Calculated properties

We ran optB88-vdW on As2PN5 (space group Cm, no. 8) (remark: doubtful: it includes the strain energy of another functional's geometry) and found that its energy of mixing ΔE_mix (reference states: P3N5 and As3N5, both in space group Imm2) is 76.43 meV atom⁻¹.